Calculated properties

Within r²SCAN, GaGeIrRu (F-43m) is found to have an unscreened Drude plasma frequency ħω_p of 4.37 eV, a lowest bulk plasmon energy of 20.94 eV, a fraction of incident sunlight absorbed by an opaque specimen of 44 %, a daylight transmittance of a 10 nm film of 27 % and a mean imaginary part of the interband dielectric function from 800 to 2500 nm of 33.

MgCd4O5 (I4/m) was studied in r²SCAN, where its in-plane (ab) electron effective mass equals 0.19 m₀ and its electron effective mass along the c axis equals 0.19 m₀.

Within r²SCAN, Au2RbTl2 (C2/m) is found to have a mean atoms-in-molecules (AIM) charge on Rb of 0.77 e, a mean atoms-in-molecules (AIM) charge on Au of -0.55 e and a mean atoms-in-molecules (AIM) charge on Tl of 0.17 e.

C4H10N8O6Sr (P-1) was studied in r2SCAN+rVV10, where its ΔE(VB1–VB2) equals 0.10 eV.

Ca3Au9Sb2 (Immm) was studied in r²SCAN, where its lightness in the CIE L*a*b* color space equals 84, its color coordinate a* equals -1, its b* (CIELAB color) equals 6 and its C* (CIELAB color) equals 6.

C3Nb2Ta (C2/m) was studied in r²SCAN, where its Bader volume averaged over Ta sites equals 10.7 Å^3, its Bader volume averaged over Nb sites equals 10.8 Å^3 and its Bader volume averaged over C sites equals 11.6 Å^3.

ordered Ba0.25Ca0.75Te (P6_3/mmc) was studied in HSE06, where its theoretical direct band gap equals 3.07 eV, its theoretical fundamental gap including spin–orbit effects equals 1.88 eV and its theoretical Eg^dir (with SOC) equals 2.85 eV.

Within HSE06, CsI6MgTi (C2) is found to have a theoretical direct band gap of 2.41 eV and a theoretical fundamental gap including spin–orbit effects of 2.35 eV.

Hf2Ni2Al (Cmmm) was studied in r²SCAN, where its ρλ along the worst axis equals 18.7 ×10⁻¹⁶ Ω m².

AsHgNa3 (P2_1/m) was studied in r2SCAN+rVV10, where its hole mass along the b-axis equals 0.35 m₀, its valence-band hole effective mass at an angle of 4° to a equals 0.72 m₀ and its effective mass of holes at 4° to the ab-plane normal equals 1.6 m₀.

Within r²SCAN, HfNbSi2As2 (P4mm) (remark: metallic, and in good metals electrons carry most of the heat) is found to have an electronic thermal conductivity κe at room temperature estimated using the Wiedemann-Franz law of 31 W m-1 K-1, a B/G of 1.52, a vl of 5.91 km s⁻¹, a transverse acoustic velocity of 3.50 km s⁻¹, a mean sound velocity vm of 3.87 km s⁻¹, a T_Debye of 450 K and a minimum phonon thermal conductivity of 1.1 W m-1 K-1.

AtBrGa2 (C2/m) was studied in r2SCAN+rVV10, where its mean atoms-in-molecules (AIM) charge on Ga equals 0.46 e, its mean atoms-in-molecules (AIM) charge on At equals -0.35 e and its mean atoms-in-molecules (AIM) charge on Br equals -0.56 e.